First-principles data

CaRhO6Br (P312) (on the lattice of SrRhO6Br) was studied in MS2, where its direction-averaged hole mass m_h (harmonic mean) equals 1.987 m₀.
CaS2C2O6Br6 (No. 148) was studied in SOGGA (remark: doubtful), where its direction-averaged hole mass m_h (harmonic mean) equals 1.845 m₀.
CaAg2GeS3Se (No. 4) (on the lattice of SrAg2GeS3Se) was studied in DFT (PBEsol) (remark: doubtful: the gap is so narrow that the bands may be inverted), where its direction-averaged hole mass m_h (harmonic mean) equals 0.405 m₀.
Gd2CN2O2 (No. 164) (+1.5% biaxial strain in the (0001) plane) was studied in r2SCAN meta-GGA, where its direction-averaged hole mass m_h (harmonic mean) equals 3.117 m₀, its largest on-site spin moment equals 6.921 μB, its energy difference ΔE with respect to the unstrained lattice equals 4.030 meV/atom and its mean in-plane stress σ_∥ (positive = tensile) equals 2.892 GPa.
Ag2HfSO6 (No. 225) (at 7.5 GPa) was studied in DFT (PBEsol) (remark: doubtful), where its direction-averaged hole mass m_h (harmonic mean) equals 3.024 m₀.
K2CdSiTe4 (Fmm2) was studied in r2SCAN meta-GGA, where its direction-averaged hole mass m_h (harmonic mean) equals 0.647 m₀.
Within mBJ, PbRuO3 (No. 11) (at 6 GPa) is found to have a direction-averaged hole mass m_h (harmonic mean) of 0.584 m₀.
C12H8AgN5O3 (No. 5) (at 1.5 GPa) was studied in SOGGA11 (remark: doubtful), where its direction-averaged hole mass m_h (harmonic mean) equals 4.661 m₀.
Within HSE06+D3(BJ), C14H9I (No. 62) (at 1.5 GPa) (remark: doubtful) is found to have a direction-averaged hole mass m_h (harmonic mean) of 2.360 m₀.
Within rev-vdW-DF2, In3GaSe3S (R3m) (+2.4% shear strain between [11-20] and [0001]) (remark: doubtful: the gap is so narrow that the bands may be inverted) is found to have a direction-averaged hole mass m_h (harmonic mean) of 0.095 m₀.
InAl4P2As3 (Imm2) was studied in OFR2, where its direction-averaged hole mass m_h (harmonic mean) equals 0.393 m₀.
Within r2SCAN+D3(BJ), ScHOSe (Cmc21) is found to have a direction-averaged hole mass m_h (harmonic mean) of 0.751 m₀.
CHF3 (P63) (at 8 GPa) was studied in DFT-LDA (remark: doubtful), where its direction-averaged hole mass m_h (harmonic mean) equals 5.397 m₀.
Sc2Se3 (No. 70) (+3% uniaxial strain along [001]) was studied in DFT (PBEsol), where its direction-averaged hole mass m_h (harmonic mean) equals 0.301 m₀, its energy difference ΔE with respect to the unstrained lattice equals 5.428 meV/atom and its uniaxial tensile stress (negative in compression) equals 2.567 GPa.
Within HSE06 hybrid DFT, BaCaAsH (No. 186) (remark: doubtful) is found to have a direction-averaged hole mass m_h (harmonic mean) of 1.611 m₀.
4H-GeC (-4.5% uniaxial strain along [0001], other dimensions held) was studied in DFT (PBEsol), where its direction-averaged hole mass m_h (harmonic mean) equals 0.402 m₀, its energy difference ΔE with respect to the unstrained lattice equals 37.39 meV/atom and its uniaxial tensile stress (negative in compression) equals -22.80 GPa.
Within HSE06 hybrid DFT, Y5AgSe8 (No. 82) (remark: doubtful) is found to have a direction-averaged hole mass m_h (harmonic mean) of 1.640 m₀.
Within LAK, SrCaPd2O6 (No. 38) (-0.8% uniaxial strain along [010]) is found to have a direction-averaged hole mass m_h (harmonic mean) of 2.249 m₀.
Pb3Cd2Se5 (No. 166) was studied in DFT (PBEsol), where its direction-averaged hole mass m_h (harmonic mean) equals 0.398 m₀.
Within r2SCAN meta-GGA, Li10SiP2S12 (No. 105) is found to have a direction-averaged hole mass m_h (harmonic mean) of 2.702 m₀.
Within SG4, TeO3 (R-3c) (-1.6% uniaxial strain along [0001]) is found to have a direction-averaged hole mass m_h (harmonic mean) of 2.557 m₀, an energy difference ΔE with respect to the unstrained lattice of 1.755 meV/atom and a uniaxial tensile stress (negative in compression) of -2.927 GPa.
Cu2InAlO4 (No. 10) (-1% biaxial strain in the (100) plane) was studied in DFT (PBEsol), where its direction-averaged hole mass m_h (harmonic mean) equals 1.132 m₀, its energy difference ΔE with respect to the unstrained lattice equals 1.760 meV/atom and its mean in-plane stress σ_∥ (positive = tensile) equals -2.168 GPa.
GaAlN2 (No. 8) (-0.75% biaxial strain in the (100) plane) was studied in GLLB-SC, where its direction-averaged hole mass m_h (harmonic mean) equals 0.759 m₀.
Within r2SCAN meta-GGA, Bi3SbS3 (No. 11) (-1% biaxial strain in the (100) plane) is found to have a direction-averaged hole mass m_h (harmonic mean) of 0.414 m₀, an energy difference ΔE with respect to the unstrained lattice of 1.489 meV/atom and a mean in-plane stress σ_∥ (positive = tensile) of -0.741 GPa.